Compound & Space group & System & Method & Remark & Result \\
\hline
reaction Cu(Cp)* → Cu* + (Cp)* on Al-terminated θ-CuAl2(001) & - & - & RPBE//rev-vdW-DF2 & the saddle has no imaginary mode on a rigid slab; the surface itself rearranges & activation barrier from the adsorbed reactant 0.62 eV \\
MoH* → Mo* + H* on Si-terminated tetragonal MoSi$_{2}$(112) & - & - & harmonic transition-state theory on RPBE//rev-vdW-DF2 & the barrier may be too low, as DFT didn't follow the whole path & log10 of the forward rate constant in s⁻¹ (200 °C) 6.0; log10 of the forward rate constant in s⁻¹ (300 °C) 7.3; log10 of the forward rate constant in s⁻¹ (400 °C) 8.2; log10 of the backward rate constant in s⁻¹ (300 °C, per site at unit coverages) 6.0 \\
Ga/Nb co-doped orthorhombic Pbcn Hf$_{0.5}$Zr$_{0.5}$O$_{2}$ with 12.5% Ga and 12.5% Nb on the cation sites & - & fully relaxed, single Hf$_{12}$Zr$_{12}$Ga$_{4}$Nb$_{4}$O$_{64}$ SQS & DFT-PBEsol & not checked against measurements & shortest edge of the pseudocubic cell 4.887 Å; middle edge of the pseudocubic cell 5.127 Å; longest edge of the pseudocubic cell 5.653 Å \\
gas-phase reaction CH3N(CH3)CH2CHCH2 → CH3N(CH3)CHCHCH2 + H & - & - & a collision-limit estimate on CCSD(T)//PBE0-D3(BJ) with Lindemann falloff & not checked against measurements & log10 of an upper bound on the rate constant in s⁻¹ (300 °C, in 100 Pa of N2) -13.1 \\
As in place of one Ru atom 1.3 Å below the Al-terminated RuAl(100) surface & - & - & r2SCAN+rVV10 on rescaled rev-vdW-DF2 geometries & the same calculation in rev-vdW-DF2 missed its lab check on pure metals; metastable, as the impurity lies over 1 eV lower away from the site & substitution energy (As taken from gaseous AsH3 minus 3/2 H2, Ru returned to solid Ru) 1.53 eV; segregation energy (from the like site 4.3 Å deep, negative if this site is favored) 1.00 eV \\
antipolar orthorhombic (Pbca) HfO2 with Ba on 3.12% of the cation sites and compensating vacancies on 1.56% of the O sites & - & stress-free, one quasi-random Hf31BaO63 cell & DFT-PBEsol & not checked against measurements & shortest edge of the pseudocubic cell 4.996 Å; middle edge of the pseudocubic cell 5.079 Å; longest edge of the pseudocubic cell 5.242 Å \\
tantalum heminitride (Ta$_{2}$N) & P-31m & migration of the tantalum vacancy, diffusion of a constituent element & DFT-r2SCAN & - & relaxation volume (in the lowest state) -3.9 Å³; relaxation volume (at the transition state) -0.6 Å³ \\
4H-carborundum & - & P$_\text{Si}$-O$_\text{C}$ pair, 4H polytype, charge +2, spin 1/2, on the hexagonal site of C and the quasi-cubic site of Si, about Cs symmetry, nucleus: C with 4 Si at 1.87 to 1.90 Å, 4.57 Å from the atom with the most spin, mean of 2 alike & PBEsol on HSE06 geometries & - & isotropic ¹³C hyperfine coupling a 13.6 MHz; axial ¹³C hyperfine coupling b (A∥ = a + 2b) 1.84 MHz; net spin on the atom (in its Voronoi cell) 0.019 electrons \\
the gas-phase protolysis Ru(dmpd)2 + HCl → Ru(dmpd)Cl + Hdmpd & - & Hdmpd: 2,4-dimethyl-1,3-pentadiene, dmpd: 2,4-dimethylpentadienyl & transition-state theory with Eckart tunneling on r2SCAN-D4//ωB97X-D3(BJ) & the same calculation in ωB97M-V missed its lab check on rates & log10 of the rate constant in cm³ molecule⁻¹ s⁻¹ (100 °C, high-pressure limit) -18.4; log10 of the rate constant in cm³ molecule⁻¹ s⁻¹ (200 °C, high-pressure limit) -17.3; log10 of the rate constant in cm³ molecule⁻¹ s⁻¹ (300 °C, high-pressure limit) -16.5; log10 of the rate constant in cm³ molecule⁻¹ s⁻¹ (400 °C, high-pressure limit) -16.0 \\
centrosymmetric orthorhombic (Pbcn) HfO$_{2}$ with Ti dopants on 6.25% of the metal sites & - & in-plane lattice fixed to the polar phase's (001) plane at -3% biaxial strain, most stable orientation of this phase, one Hf$_{30}$Ti$_{2}$O$_{64}$ special quasirandom structure & r2SCAN+rVV10 & not checked against measurements & shortest edge of the pseudocubic cell 4.849 Å; middle edge of the pseudocubic cell 5.065 Å; longest edge of the pseudocubic cell 5.770 Å \\
amorphous GaZnO_x (Ga/Zn = 1/2) & - & O atom (bonded to 2 Ga and 1 Zn; 2.66 Å from the defect) at interstitial H (charge -1; as H on metal; nearest metals Ga at 1.6 Å, Zn at 1.8 Å, Zn at 2.8 Å, Ga at 2.9 Å and Ga at 2.9 Å) & LAK on r2SCAN geometries & such values missed their lab check; a learned potential made the glass; usually not the lowest form at this charge & quadrupole coupling C_Q of ¹⁷O 5.33 MHz \\
subsurface interstitial H under the stepped Ru(10-15) surface & - & 1.0 H atoms/nm², most stable site 2.15 to 4.3 Å deep & rev-vdW-DF2 & this method missed its lab check on pure metals & absorption energy (H taken from gaseous ½ H2, negative if exothermic) 0.36 eV; energy relative to H on the surface 1.01 eV \\
SiCl2 adsorbed on bare CoSi2(111), ending in a Si-Co-Si trilayer & - & coverage 0.91 per nm², intact & rev-vdW-DF2 & - & shortest bond from adsorbate Si to surface Co 2.20 Å \\
B3 aluminium phosphide & - & Sn$_\text{Al}$, charge state +1 & DFT-HSE06 & - & on-site force constant of Sn (in any direction) 13.1 eV/Å² \\
N occupying the oxygen site in a-InGaZnO$_{4}$ cooled from the melt at 270 K/ps & - & on a fourfold O site with Ga (1.83, 1.99 Å) and In (2.21, 2.45 Å) neighbors in the pristine host, Fermi energy at the conduction band edge, with respect to ½N$_{2}$ and ½O$_{2}$ & HISS & a learned potential made the glass; not checked against measurements, and a related check on crystals missed; one site in one model; may include the glass's own relaxation & formation energy (charge +1) 6.52 eV; formation energy (charge -1) 3.56 eV \\
subsurface interstitial P under the Si-terminated MnP-type RhSi(011) surface & - & axes b < a < c, 1.3 P atoms/nm², most stable site 2.15 to 4.3 Å deep & BEEF-vdW on rescaled rev-vdW-DF2 geometries & the same calculation in rev-vdW-DF2 missed its lab check on pure metals; a whole plane shifted sideways, so it may depend on the slab's size; metastable, as a structure with a displaced host atom lies lower & absorption energy (P taken from gaseous PH3 minus 3/2 H2, negative if exothermic) 2.28 eV; energy relative to P on the surface 3.11 eV \\
elemental silicon (Si) & Fd-3m & constant hydrostatic P = −2 GPa, tension ∥ [100], other σ$_{ij}$ relaxed, σ and ε referenced to the state under P alone & HSE06 on r2SCAN geometries & not checked against measurements; a rough estimate, from a coarse k-mesh & ideal tensile strength (estimated at r2SCAN's peak strain) 30.2 GPa \\
amorphous phase of In-Ga-Zn-O with 1:2:1 cation stoichiometry & - & O atom (bonded to 1 In and 2 Ga; 2.11 Å from the defect) at interstitial H (charge +1; as a hydroxyl; nearest metals Ga at 2.4 Å, Zn at 2.7 Å, In at 2.7 Å, Ga at 2.8 Å and In at 3.0 Å) & HSE06 on r2SCAN geometries & such values missed their lab check; a learned potential made the glass & quadrupole coupling C_Q of ¹⁷O 4.82 MHz \\
clean (110) surface of molybdenum & - & benzotriazole adsorbed, slab cell with a surface area of 1.12 nm² & r2SCAN+rVV10 & - & change in the cell's dipole moment on adsorption (positive if its positive end points outward) 0.55 e Å; change in work function on adsorption -0.93 eV; zero-point correction to the adsorption energy -0.13 eV; harmonic entropy of adsorption (250 °C, 1 bar) -218 J/(mol K) \\
hexagonal lanthanum(III) oxide & P-3m1 & Va$_\text{O}$, charge -1, spin 1/2, on the O site with 6 La at a mean 2.73 Å, about C3v symmetry, nucleus: La with 7 O at 2.31 to 2.75 Å, 3.98 Å from the atom with the most spin, mean of 3 alike & r2SCAN on HSE06 geometries & this charge is never the stable one; the defect's images may have set the spin's place & net spin on the atom (in its Voronoi cell) 0.007 electrons \\
amorphous phase of In-Ga-Zn-O with 3:1:1 cation stoichiometry & - & O atom (bonded to 1 In and 2 Zn; 3.42 Å from the defect) at interstitial H (charge -1; as H on metal; nearest metals Zn at 1.7 Å, In at 1.9 Å, Zn at 2.5 Å, Ga at 3.0 Å and In at 3.1 Å) & DFT-r2SCAN & such values missed their lab check; a learned potential made the glass; usually not the lowest form at this charge & quadrupole coupling C_Q of ¹⁷O 3.04 MHz; field-gradient asymmetry η 0.12 \\
methylated a-SiO$_{2}$ (SiOCH model) with 2.8 Si-CH$_{3}$ and 1.4 OH per nm² & - & pivalic acid adsorbed, slab cell with a surface area of 1.45 nm² & r2SCAN+rVV10 & one patch of a glass that a learned potential made; the slab may have a lower form & change in the cell's dipole moment on adsorption (positive if its positive end points outward) 0.10 e Å; zero-point correction to the adsorption energy 0.05 eV; harmonic entropy of adsorption (250 °C, 1 bar) -182 J/(mol K) \\
polar orthorhombic (Pca21) ZrO2 with Ge on 6.25% of the cation sites & - & (111) film at +1% biaxial strain, one quasi-random Zr30Ge2O64 cell, single domain, axis 1 the long one and 3 along the polarization as counted from fluorite & DFT-r2SCAN & not checked against measurements & piezoelectric constant d33,f of a clamped film (along its normal) -1.98 pm/V \\
gas-phase negative ion formation via e⁻ + AlCl(PH3) → Al(PH3) + Cl⁻ & - & - & CCSD(T)//ωB97X-D3(BJ) & not checked against measurements & thermochemical threshold energy at 0 K 1.45 eV \\